First-principles data

DFT (PBE) gives ordered Ge$_{0.5}$Si$_{2.5}$N$_4$ (space group R-3m, rhombohedral) ((0001) in-plane biaxial strain of +2.4%) an out-of-plane strain ε$_⊥$ for the (0001) orientation of -0.536 %.

r2SCAN meta-GGA predicts that Hg$_2$La (space group P6/mmm, hexagonal) ((0001) in-plane biaxial strain of -3%) has an out-of-plane strain ε$_⊥$ for the (0001) orientation of 4.843 %.

DFT (PBE) predicts that HfMnO$_3$ (space group R3c, rhombohedral) ((0001) in-plane biaxial strain of -0.75%) has an out-of-plane strain ε$_⊥$ for the (0001) orientation of 0.764 %.

PBE+D3(BJ) predicts that BiYTe$_3$ (space group R3m, rhombohedral) ((0001) in-plane biaxial strain of +0.8%) has an out-of-plane strain ε$_⊥$ for the (0001) orientation of -0.643 %.

PBE+D3(BJ) gives WNbS$_4$ (space group P-6m2, hexagonal) ((0001) in-plane biaxial strain of +3%) an out-of-plane strain ε$_⊥$ for the (0001) orientation of -0.679 %.

DFT (PBE) predicts that ZrHf$_4$CN$_4$ (space group R3m, rhombohedral) ((0001) in-plane biaxial strain of +2%) has an out-of-plane strain ε$_⊥$ for the (0001) orientation of -1.449 %.

DFT (PBEsol) predicts that Ga$_2$InMn$_9$ (space group P-62m, hexagonal) ((0001) in-plane biaxial strain of +2%) (remark: doubtful) has an out-of-plane strain ε$_⊥$ for the (0001) orientation of -1.423 %.

DFT (PBEsol) predicts that InGaZnO4 (space group R3m) (+2% biaxial strain in the (0001) plane) has an out-of-plane strain ε$_⊥$ for the (0001) orientation of -1.960 %.

PBE+D3(BJ) predicts that WSSe (space group P-6m2, hexagonal) ((0001) in-plane biaxial strain of -1.6%) has an out-of-plane strain ε$_⊥$ for the (0001) orientation of 0.584 %.

DFT (PBEsol) gives AlGaInScO$_6$ (space group R3, rhombohedral) ((0001) in-plane biaxial strain of -3%) an out-of-plane strain ε$_⊥$ for the (0001) orientation of 2.674 %.

PBE+D3(BJ) gives ordered MoS$_{0.25}$Se$_{0.75}$Te (space group P3m1, trigonal) ((0001) in-plane biaxial strain of +0.8%) an out-of-plane strain ε$_⊥$ for the (0001) orientation of -0.326 %.

PBE+D3(BJ) predicts that V$_2$Hf$_3$Se$_{10}$ (space group P-3m1, trigonal) ((0001) in-plane biaxial strain of +1.5%) has an out-of-plane strain ε$_⊥$ for the (0001) orientation of -0.671 %.

DFT (PBE) gives AlB2-type YB2 (space group P6/mmm) (+2% biaxial strain in the (0001) plane) an out-of-plane strain ε$_⊥$ for the (0001) orientation of -0.826 %.

DFT-LDA predicts that ordered ZnS$_{0.5}$Se$_{0.5}$ (space group P3m1, trigonal) ((0001) in-plane biaxial strain of +1.5%) has an out-of-plane strain ε$_⊥$ for the (0001) orientation of -0.921 %.

PBE+D3(BJ) predicts that NbVSe$_4$ (space group P-6m2, hexagonal) ((0001) in-plane biaxial strain of +0.8%) has an out-of-plane strain ε$_⊥$ for the (0001) orientation of -0.321 %.

PBE+D3(BJ) gives ReMo$_2$TiS$_8$ (space group P3m1, trigonal) ((0001) in-plane biaxial strain of +3%) an out-of-plane strain ε$_⊥$ for the (0001) orientation of -0.855 %.

rVV10 predicts that GaGe$_2$SbTe$_5$ (space group P3m1, trigonal) ((0001) in-plane biaxial strain of +0.75%) has an out-of-plane strain ε$_⊥$ for the (0001) orientation of -0.870 %.

PBE+D3(BJ) gives Pt5SSe5Te4 (space group P3m1) (-1% biaxial strain in the (0001) plane) an out-of-plane strain ε$_⊥$ for the (0001) orientation of 1.453 %.

DFT (PBEsol) gives ordered Sn$_{0.25}$Si$_{0.75}$O$_2$ (space group P3, trigonal) ((0001) in-plane biaxial strain of -1.5%) an out-of-plane strain ε$_⊥$ for the (0001) orientation of 0.445 %.

DFT (PBE) predicts that HfCdRb$_2$Se$_4$ (space group P-6m2, hexagonal) ((0001) in-plane biaxial strain of +0.75%) has an out-of-plane strain ε$_⊥$ for the (0001) orientation of -0.773 %.

r²SCAN+D3(BJ) gives InGa3Se3S (space group P3m1) (+1% biaxial strain in the (0001) plane) an out-of-plane strain ε$_⊥$ for the (0001) orientation of -0.749 %.

DFT (PBE) gives AlV$_4$C$_3$ MAX phase ((0001) in-plane biaxial strain of +4.5%) an out-of-plane strain ε$_⊥$ for the (0001) orientation of -2.742 %.

DFT (PBE) gives MgZnO2 (space group P3m1) (+1.5% biaxial strain in the (0001) plane) an out-of-plane strain ε$_⊥$ for the (0001) orientation of -1.651 %.

DFT (PBEsol) gives Ru4GeSi3 (space group R3) (+0.5% biaxial strain in the (0001) plane) an out-of-plane strain ε$_⊥$ for the (0001) orientation of -0.328 %.